{"formula": "YMn4Ni3O12", "sg": "Im-3", "xc": "PBE+U", "largest atomic spin magnetic moment [Bohr magnetons]": 3.350}